Simulation summary

Formula	Symmetry	Case	Theory	Result	lab value
O5Sc2Sn	Pnma, #62	no spin	r2SCAN+U	density 4.56 g/cm³	-
Cu2Li2O3	Ama2, #40	-	r²SCAN	formation energy -1.31 eV/atom	-
InO5RhTi	P2_1/c, #14	-	r²SCAN	volume 11.1 Å³/atom	-
HoSnTi3	I4/mmm, #139	-	r²SCAN	formation energy -0.35 eV/atom	-
L12 LaSn3	Pm-3m	-	r²SCAN	formation energy -0.56 eV/atom	formation enthalpy -253.6 kJ/mol
MnRu4AlB2	P-6m2	-	r²SCAN	bulk modulus 228 GPa	-
FO4V3	Cc, #9	-	r2SCAN+U	formation energy -2.61 eV/atom	-
molybdenum pentoxide	C2/c, #15	-	HSE06	computed least direct gap 1.34 eV; density 4.30 g/cm³	-
CoAsO4	I41md	-	r2SCAN+U	density 6.12 g/cm³	-
CoGaSb2	Cmce, #64	-	r2SCAN+rVV10	volume 19.6 Å³/atom	-
Se4SnZn2	I-42m, #121	light: 520, lifetime: 1, gap: G0W0, bands: semilocal	AMSET (on r2SCAN's bands)	mobility of electrons in the cell 244.8 cm²/(V s); mobility of holes in the cell 26.8 cm²/(V s)	-
BCoMnO5	P-1, #2	-	r2SCAN+U	net magnetic moment 0.00 μB/atom	-